DFT results

## WTaS3Se in P3m1
DFT-r2SCAN results
remark: doubtful: it includes the strain energy of another functional's geometry
ΔHf: -0.95 eV/atom